DFT results

Calculations on RbGa4O(OH)3F8 in P1, triclinic with r2SCAN yield a volumetric mass density of 3.69 g/cm^3, an E_hull (compound itself excluded from the hull) of 50 meV atom⁻¹ and a cohesive energy of 4.20 eV per atom.
With r2SCANh, we obtain for Cu15In8GaAl8S32 in P-4, tetragonal a cell volume per atom of 20.1 Å³ per atom.
With r2SCAN, we obtain for Cd31CmPTe23S8 in Cm, monoclinic a calculated Eg of 1.01 eV.
Calculations on Ba2LaAc2AsS4 in I4/mmm, tetragonal with r2SCAN yield a net magnetization of 0.00 Bohr magnetons per atom.
Calculations on CaBi2O4 in I4/mmm, tetragonal with r2SCAN+rVV10 yield an exfoliation energy (E_exf) of 25.8 meV/Å^2.
Calculations on CsC4 in Pmma, orthorhombic with r2SCAN+rVV10 yield a calculated Eg of 0.00 eV.
Calculations on a neutral vacancy on the O sublattice (VO) in SrLa3Sc2Ir2O12 in P1, triclinic (under oxygen-rich conditions) with r2SCAN yield a defect formation enthalpy ΔHf of 4.20 eV.
With r2SCAN, we obtain for Mn3Bi in Cmcm, orthorhombic a calculated Eg of 0.00 eV.